In4Ga2Al3Sb3As6 [Cm] was studied in HSE (remark: doubtful: it includes the strain energy of another functional's geometry), where its ΔH_mix relative to Ga2AlSbAs2 (P3m1) and In2AlSbAs2 (P3m1) equals 3.417 meV per atom.